* Sc3NbSn2C2 [#156]: r2SCAN worst-axis resistivity scaling figure of merit ρ0 × λ 49.2 ×10⁻¹⁶ Ω m²
* Sr2PdZn5 [#63]: r2SCAN V/N 21.1 Å³ per atom
* Y6C3OS2 [#12]: r2SCAN single-crystal elastic constant C11 225 GPa, single-crystal elastic constant C12 51.7 GPa, single-crystal elastic constant C13 63.4 GPa, single-crystal elastic constant C22 236 GPa, single-crystal elastic constant C23 64.9 GPa, single-crystal elastic constant C33 215 GPa
* TaSeO5 [#1]: r2SCAN conduction-band effective mass 1.30 m_0